amorphous InGaZnO4 of low density (5.53 g/cm³), O atom (bonded to 2 In and 1 Zn; 3.20 Å from the defect) at an O vacancy (charge +2; the missing O was bonded to 3 In and 1 Ga; nearest metals Ga at 2.1 Å, In at 2.3 Å, In at 2.6 Å, In at 2.6 Å and Ga at 3.3 Å) by LAK on r²SCAN geometries (remark: such values missed their lab check; a learned potential made the glass; includes a lasting rearrangement of the glass) => NQCC C_Q for ¹⁷O 4.47 MHz
amorphous indium gallium zinc oxide with an atomic ratio of In:Ga:Zn = 2:1:1, O atom (bonded to 3 In and 1 Zn; 3.22 Å from the defect) at an O vacancy (charge 0; the missing O was bonded to 1 In and 2 Ga; nearest metals Ga at 1.6 Å, Ga at 1.6 Å, In at 2.1 Å, Zn at 3.2 Å and In at 3.2 Å) by HSE06 on r²SCAN geometries (remark: such values missed their lab check; a learned potential made the glass) => NQCC C_Q for ¹⁷O 2.66 MHz